Simulation summary

Compound & System & Functional & Remark & Result \\
\hline
a-HfO$_2$ surface covered with fluorine at 6.7 atoms/nm² & inhibitor layer of (dimethylamino)trimethylsilane (bound by SiMe3(NMe2) + F* → C2H6N* + SiC3H9F), 1.19 nm² surface unit cell & ωB97M-V//r²SCAN+rVV10 & r2SCAN+rVV10 missed its lab check on layers' densities and losses; one patch of a glass that a learned potential made; the slab has a lower form; this layer may not form & reaction energy per added molecule (from 0 to 0.8 per nm²) -0.39 eV; reaction energy per added molecule (from 0.8 to 1.7 per nm²) -0.14 eV \\
amorphous TiO2 with 4.1 OH per nm² & inhibitor layer of butanethiol (bound by BuSH + OH* → C4H9S* + H2O), 1.46 nm² cell & r²SCAN+rVV10 & this method missed its lab check on layers' densities and losses; one patch of a glass that a learned potential made & reaction energy per added molecule (from 0 to 0.7 per nm²) -0.16 eV; reaction energy per added molecule (from 0.7 to 1.4 per nm²) 0.09 eV; reaction energy per added molecule (from 1.4 to 2 per nm²) 0.10 eV \\
clean Cu(111) surface & inhibitor layer of methoxytrimethylsilane (bound by SiMe3(OMe) → SiC4H11O* + ½ H2), 1.48 nm² surface unit cell & RPBE//r²SCAN+rVV10 & r2SCAN+rVV10 missed its lab check on layers' densities and losses; this layer may not form & reaction energy per added molecule (from 0 to 0.7 per nm²) 1.67 eV; reaction energy per added molecule (from 0.7 to 1.3 per nm²) 1.60 eV; reaction energy per added molecule (from 1.3 to 2 per nm²) 1.85 eV \\
clean monoclinic ZrO$_2$($\bar{1}$11) & ordered monolayer of the thiol C4H10S (R-SH → RS* + H*, R = butyl, H* on a surface anion) & r²SCAN+rVV10 on rev-vdW-DF2 geometries & not checked against measurements; a small difference, which magnifies errors; at one density or more, protons moved, so the layer isn't quite the equation's product & reaction energy per added molecule (on going from 2.25 to 4.51 per nm², negative if favourable) -1.0 eV \\
clean monoclinic WO$_3$(001) & ordered monolayer of the carboxylic acid C19H38O2 (R-COOH → RCOO* + H*, R = octadecyl, H* on a surface anion) & rev-vdW-DF2 & not checked against measurements; a small difference, which magnifies errors; at one density or more, protons moved, so the layer isn't quite the equation's product & reaction energy per added molecule (on going from 1.84 to 3.69 per nm², negative if favourable) -2.9 eV \\
bare TiN(100) & ordered monolayer of the thiol C11H24S (R-SH → RS* + ½ H2, R = undecyl) & r²SCAN+rVV10 on rev-vdW-DF2 geometries & not checked against measurements; a small difference, which magnifies errors & reaction energy per added molecule (on going from 3.20 to 3.74 per nm², negative if favourable) -2.4 eV; reaction energy per added molecule (on going from 3.74 to 4.48 per nm², negative if favourable) -2.4 eV \\
clean Ru(0001) surface & inhibitor layer of methoxytrimethylsilane (bound by SiMe3(OMe) → SiC4H11O* + ½ H2), 1.57 nm² surface unit cell & rev-vdW-DF2//r²SCAN+rVV10 & r2SCAN+rVV10 missed its lab check on layers' densities and losses; a molecule has in effect broken & reaction energy per added molecule (from 0.6 to 1.3 per nm²) -1.18 eV; reaction energy per added molecule (from 1.3 to 1.9 per nm²) -1.20 eV; reaction energy per added molecule (from 1.9 to 2.5 per nm²) -0.45 eV; reaction energy per added molecule (from 2.5 to 3.2 per nm²) 1.29 eV \\
clean W(110) surface & inhibitor layer of 1,3-dimethylimidazol-2-ylidene (bound by IMe → C5H7N2* + ½ H2), 1.48 nm² surface unit cell & rev-vdW-DF2//r²SCAN+rVV10 & r2SCAN+rVV10 missed its lab check on layers' densities and losses & reaction energy per added molecule (from 0 to 0.7 per nm²) -3.02 eV; reaction energy per added molecule (from 0.7 to 1.3 per nm²) -3.05 eV; reaction energy per added molecule (from 1.3 to 2 per nm²) -2.15 eV; reaction energy per added molecule (from 2 to 2.7 per nm²) -1.41 eV \\
amorphous SiO2 with 4.1 OH per nm² & inhibitor layer of phenylphosphonic acid (bound by PhPO3H2 + OH* → PC6H6O3* + H2O), 1.45 nm² cell & optB88-vdW//r²SCAN+rVV10 & r2SCAN+rVV10 missed its lab check on layers' densities and losses; one patch of a glass that a learned potential made; the slab has a lower form & reaction energy per added molecule (from 0 to 0.7 per nm²) -1.02 eV; reaction energy per added molecule (from 0.7 to 1.4 per nm²) -0.85 eV; reaction energy per added molecule (from 1.4 to 2.1 per nm²) -1.62 eV; reaction energy per added molecule (from 2.1 to 2.8 per nm²) -0.58 eV; reaction energy per added molecule (from 2.8 to 3.4 per nm²) -0.44 eV; reaction energy per added molecule (from 3.4 to 4.1 per nm²) -0.14 eV \\
bare Mo(110) surface & ordered monolayer of the thiol C11H24S (R-SH → RS* + ½ H2, R = undecyl) & BEEF-vdW on rev-vdW-DF2 geometries & not checked against measurements; a small difference, which magnifies errors & reaction energy per added molecule (on going from 3.58 to 4.09 per nm², negative if favourable) -2.3 eV; reaction energy per added molecule (on going from 4.09 to 4.77 per nm², negative if favourable) -2.6 eV \\
a-Al$_2$O$_3$ with a surface OH coverage of 7.2 per nm² & inhibitor layer of butylphosphonic acid (bound by BuPO3H2 + OH* → PC4H10O3* + H2O), 1.11 nm² surface unit cell & rev-vdW-DF2//r²SCAN+rVV10 & r2SCAN+rVV10 missed its lab check on layers' densities and losses; one patch of a glass that a learned potential made; the slab has a lower form & reaction energy per added molecule (from 0 to 0.9 per nm²) -1.55 eV; reaction energy per added molecule (from 0.9 to 1.8 per nm²) -1.32 eV; reaction energy per added molecule (from 1.8 to 2.7 per nm²) -1.09 eV; reaction energy per added molecule (from 2.7 to 3.6 per nm²) -0.59 eV; reaction energy per added molecule (from 3.6 to 4.5 per nm²) -0.81 eV; reaction energy per added molecule (from 4.5 to 5.4 per nm²) -0.94 eV \\
β-Si$_3$N$_4$(0001) surface with 6.0 OH/nm² and 6.0 NH/nm² & ordered monolayer of the silanetriol C4H12O3Si (O-H* + R-Si(OH)3 → O-Si(OH)2R* + H2O, R = butyl) & optB88-vdW on rev-vdW-DF2 geometries & not checked against measurements; the silanes aren't cross-linked; a small difference, which magnifies errors & reaction energy per added molecule (on going from 2.00 to 4.00 per nm², negative if favourable) -0.8 eV \\